compound & symmetry & system & method & remark & result \\
\hline
4H-SiC(0001) with one H on each top Si atom & - & recoil ejection of SiH from the surface, kick 50° from the outward normal at a random open azimuth to the group SiH as a whole, which has 3 Si-C bonds to the surface and whose Si lies 1.49 Å below the highest atom, 0.98 nm² cell at 0 K, one trajectory after a recoil of 14.91 eV & r2SCAN molecular dynamics & - & change in potential energy ΔU at t = 8.36 fs 3.84 eV; change in potential energy ΔU at t = 17.41 fs 7.81 eV; change in potential energy ΔU at t = 29.84 fs 9.57 eV; change in potential energy ΔU at t = 43.39 fs 10.08 eV; change in potential energy ΔU at t = 59.97 fs 10.19 eV; change in potential energy ΔU at t = 78.38 fs 10.75 eV \\
gas-phase ligand exchange MoCp2Cl2 + BH3 → MoHCp2Cl + BH2Cl & - & - & PBE0-D3(BJ)//ωB97X-D3(BJ) & not checked against measurements & enthalpy of activation at 298 K (singlet pathway, from separated reactants) 31.4 kJ/mol \\
breakdown of RuH(PF3)4 already adsorbed on Al/Ru-terminated RuAl(110) into RuH(PF3)3* and PF3* & - & - & r2SCAN+rVV10//rev-vdW-DF2 & this method puts whole depositions too far uphill; the slab's lower magnetic state isn't used & ΔE_rxn (species adsorbed separately) -0.80 eV \\
α-cristobalite SiO2(101) surface with 4.9 single silanol groups per nm² & - & band of the Ru-C stretch of CH bonded to two C and Ru (one mode per cell) at the reacting site before the step O-Ru(C5H5)* + H2O + H2O → O-Ru(OH)* + CpH + H2O (earlier: RuCp2 binds at O-H and loses Cp as CpH), computational cell 1.6 nm² in area & PBEsol & - & mean length of the bonds involved in the stretch 2.075 Å \\
wurtzite GaN & No. 186 & As-Li pair (As(N)–Li(Ga)), ground-state configuration in each charge state & HSE06 & its two charges lie on unlike sites or axes; not checked against measurements & acceptor ionization energy (-1/0) 1.40 eV; pressure coefficient of the (0/-1) transition level relative to the valence band maximum 26 meV/GPa; shift per unit pressure of the (0/-1) trap depth measured from the conduction band edge, EC − ET 12 meV/GPa \\
amorphous phase of In-Ga-Zn-O with 3:1:1 cation stoichiometry & - & O atom (bonded to 2 In and 1 Ga at 1.97 to 2.28 Å), defect-free quenched configuration #5 & LAK on r2SCAN geometries & such values missed their lab check; a learned potential made the glass & ¹⁷O quadrupole coupling C_Q (eQV_zz/h) -3.84 MHz \\
reaction HF + Hf(OH)3(NH2) → NH3 + HfF(OH)3 in aqueous solution & - & in pure water, 1 M undissociated molecules, continuum solvation only & LC-ωPBE-D3(BJ)/SMD//B3LYP-D4 & checked against only a few measurements; the continuum hydrates HF too weakly & ΔG at 25 °C -128.9 kJ/mol \\
wurtzite AlN & - & Be-Hf pair (Be(Al)–Hf(Al)), charge 0, atom: Be with 4 N at 1.79 to 1.91 Å, part of the defect & r2SCAN ΔSCF & such values missed their lab check, which had only other elements; functionals differ on Be's initial-state shifts & initial-state Be 1s binding-energy shift with respect to the Be_Al defect with charge -1 0.62 eV; core-hole screening contribution to the Be 1s binding-energy shift with respect to substitutional Be_Al with charge -1 0.01 eV \\